Q: What does r2SCAN give for orthorhombic PdSc3 (Pnma)?
A: The ε_2 at 3 eV excluding the intraband (Drude) term is 9.6 and the ε_2 at 5 eV excluding the intraband (Drude) term is 6.8.

Task: estimate the r2SCAN result for tetragonal Ga2CuIr2NiTi2 (P-4m2).
Answer: mean net atomic charge of Ti from Bader analysis 1.49 e, mean net atomic charge of Ni from Bader analysis -0.24 e, mean net atomic charge of Ir from Bader analysis -1.68 e, mean net atomic charge of Cu from Bader analysis -0.17 e and mean net atomic charge of Ga from Bader analysis 0.39 e

Q: What does r2SCAN give for monoclinic Zn2CuBa2 (C2/m)?
A: The C11 is 33.8 GPa, the C12 is 20.9 GPa, the C13 is 20.0 GPa, the C22 is 39.2 GPa, the C23 is 21.1 GPa and the C33 is 36.9 GPa.

Q: What does r2SCAN+rVV10 give for Cs2RbK3H6 (C2/m)?
A: The E_form is -0.28 eV atom⁻¹.